Calculated properties

hexagonal GaN, pair made of an Al-for-Ga substitution and a F interstitial defect, charge +1 by r2SCAN meta-GGA (remark: such values missed their lab check, which had only other elements) → initial-state Ga 2p binding-energy shift from the perfect crystal (one atom 3.0 Å from the defect's centre) 0.36 eV, initial-state Ga 2p binding-energy shift from the perfect crystal (one atom 3.2 Å from the defect's centre) 0.64 eV, initial-state Ga 2p binding-energy shift from the perfect crystal (mean over 2 atoms 3.3 Å from the defect's centre) 0.58 eV, initial-state Ga 2p binding-energy shift from the perfect crystal (one atom 3.4 Å from the defect's centre) 0.34 eV, initial-state Ga 2p binding-energy shift from the perfect crystal (mean over 2 atoms 3.5 Å from the defect's centre) 0.43 eV, initial-state Ga 2p binding-energy shift from the perfect crystal (one atom 5.3 Å from the defect's centre) 0.47 eV
monoclinic Ga<sub>2</sub>O<sub>3</sub>, As-for-O substitution, charge -1, on the O site with 3 Ga at 1.84 to 1.94 Å by r2SCAN meta-GGA (remark: such values missed their lab check, which had only other elements) → initial-state Ga 2p binding-energy shift from the perfect crystal (one atom 2.2 Å from the defect's centre) -0.25 eV, initial-state Ga 2p binding-energy shift from the perfect crystal (mean over 2 atoms 2.3 Å from the defect's centre) -0.34 eV, initial-state Ga 2p binding-energy shift from the perfect crystal (mean over 2 atoms 2.7 Å from the defect's centre) -0.44 eV, initial-state Ga 2p binding-energy shift from the perfect crystal (one atom 3.2 Å from the defect's centre) -0.23 eV